Computed values

[WC] ZrPtSn in F-43m, uniaxially strained by +3% along [001]: average volume per atom = 21.4 Å³/atom
[MACE-MPA-0 (machine-learned potential)] YZrCu in P4/nmm: average volume per atom = 22.8 Å³/atom
[hybrid DFT (HSE06)] Ti2Ta2C3 in C2/m: lowest zone-centre optic mode frequency (negative when imaginary) = 144.7 cm⁻¹
[PET-OMat-S (machine-learned potential)] zirconium carbosulfide in R3m: G_VRH = 112.9 GPa, VRH Young's modulus = 275.1 GPa, stiffness matrix element C11 = 299.0 GPa, stiffness matrix element C12 = 78.88 GPa, stiffness matrix element C13 = 107.7 GPa, stiffness matrix element C33 = 279.8 GPa
[r2SCAN+D3(BJ)] Ag2GaBSe4 in I-4: average volume per atom = 21.6 Å³/atom
[DFT (PBEsol)] Ru3P2 in P-3m1: lowest zone-centre optic mode frequency (negative when imaginary) = 155.2 cm⁻¹
[r2SCAN+D4] RbCl2 in I4/mmm (remark: without LO-TO splitting): highest optical phonon frequency at Γ = 353 cm⁻¹
[PET-MAD-S 1.6 (machine-learned potential)] Mg7Sn in Fm-3m: average volume per atom = 22.8 Å³/atom
[DFT (PBEsol)] Ru2AlGe in P4/mmm: density of electronic states g(E) within roughly 0.4 eV on either side of the Fermi level = 0.489 states/eV per atom, G_VRH = 111.3 GPa, VRH Young's modulus = 288.4 GPa, maximum phonon frequency at Γ (simulation cell) = 350.5 cm⁻¹, isotropic Poisson ratio (VRH) = 0.295, polycrystalline longitudinal sound velocity = 6.356 km/s
[DFT (PBEsol)] MgB2C2 in I4/mcm: calculated energy band gap = 0.87 eV
[DFT (LDA)] Fe2Ga2S5 in P-3m1 (remark: not the ground state): net magnetic moment μ = 0.81 μB per atom
[DFT (PBEsol)] TaNb2V2N5 in P3m1 (remark: doubtful): phonon-induced electrical resistivity parallel to the basal plane at 300 K = 27.61 μΩ cm, phonon contribution to the c-axis resistivity at 300 K = 49.17 μΩ cm, dimensionless electron–phonon coupling λel-ph = 0.092, average distance an electron travels between collisions at 300 K = 24.31 nm
[PET-OMAD-S+D3(BJ) (machine-learned potential)] BeZnTe2 in P3m1: average volume per atom = 24.1 Å³/atom
[GAM] Sr2LaNbO6 in C2/m: hole conductivity effective mass (directional harmonic mean) = 3.659 m_e
[optB88-vdW] HfZrSe2Te2 in P3m1 (remark: without LO-TO splitting): highest optical phonon frequency at Γ = 235 cm⁻¹
[hybrid DFT (HSE06)] ZnHg4Te5 in R3m: calculated lowest direct bandgap = 0.193 eV
[PBEsol+D3] SOBr2 in P21/m (remark: doubtful: it relaxed to a cell whose proportions differ from the given one's by over 8%): effective mass of electrons = 1.55 m_e
[AM05] AlBAs2 in P-4m2, biaxial ε∥ = +0.5%, (001) plane: average volume per atom = 18.1 Å³/atom
[r2SCAN+D4] K2AuCuSe2 in C2/m: relative permittivity εr (electronic contribution, averaged over directions) = 4.778, directionally averaged long-wavelength refractive index = 2.186
[DFT (PBEsol)] CdAl2SeTe3 in P1, in the unit cell of ZnAl2SeTe3: lowest zone-centre optic mode frequency (negative when imaginary) = 51.42 cm⁻¹
[DFT (PBEsol)] InGa3P3As in R3m, biaxial ε∥ = -1%, (0001) plane: lowest zone-centre optic mode frequency (negative when imaginary) = 40.98 cm⁻¹
[hybrid DFT (HSE06)] CdGa2SnAs4 in I-42m: formation energy from the elements = -0.31 eV atom⁻¹
[DFT (r2SCAN)] Cd2YPO6 in R-3 (remark: without LO-TO splitting): highest optical phonon frequency at Γ = 802 cm⁻¹
[SevenNet-l3i5+D3(BJ) (machine-learned potential)] silicon tetrachloride in I-42m: lowest zone-centre optic mode frequency (negative when imaginary) = 51.34 cm⁻¹
[rVV10] TlSrFCl2 in P21/m: G_VRH = 8.05 GPa, VRH Young's modulus = 21.52 GPa, isotropic Poisson ratio (VRH) = 0.337
[optB88-vdW] CdLa3O in Pm-3m, +1% uniaxial strain along [110]: average volume per atom = 26.3 Å³/atom
[DFT (PBEsol)] MgZn3O4 in P-4m2: average volume per atom = 11.8 Å³/atom
[hybrid DFT (HSE06)] Li2PbGeS4 in I-42m, +1.2% uniaxial strain along [001]: calculated lowest direct bandgap = 3.066 eV
[WC] Y2GaAl in Fm-3m: density of electronic states g(E) within roughly 0.2 eV on either side of the Fermi level = 0.438 states/eV per atom, ⟨vF⟩ = 4.767 10⁵ m/s
[r2SCAN+SOC] TiNbWN3 in P-6: formation energy from the elements = -1.23 eV atom⁻¹
[hybrid DFT (HSE06)] In4AlPSb4 in R3m: average volume per atom = 32.0 Å³/atom
[r2SCAN+D4] LiTlS in P3m1, +3.38% shear strain between [0001] and [1-100]: low-frequency dielectric constant = 13.6